Simulation summary

With DD-RSH-CAM, we obtain for V on Cu's site in CuGaTeS in Cc a trap level E_t − E_v (+1/0) of 1.99 eV and a trap depth E_c − E_t (+1/0) of 0.00 eV.